Calculated properties

low-cristobalite SiO2(101) carrying 4.9 single silanol (≡Si–OH) sites per nm², etch step (*O)SiF(CH3)2 + HF(g) → *OH + SiF2(CH3)2(g) (HF breaking the last Si-O back bond), A_cell = 1.63 nm² by transition-state theory on RPBE//r²SCAN+rVV10 (remark: r2SCAN+rVV10 missed its lab check on barriers) → log10 of the rate of crossing the barrier in s⁻¹ (from the gas at 1 Torr, per free site, 25 °C) -12.9, log10 of the rate of crossing the barrier in s⁻¹ (from the gas at 1 Torr, per free site, 250 °C) -6.2, log10 of the rate of crossing the barrier in s⁻¹ (from the gas at 1 Torr, per free site, 600 °C) -2.6, log10 of the rate constant of crossing the barrier in s⁻¹ (from the adsorbed state, 25 °C) -5.3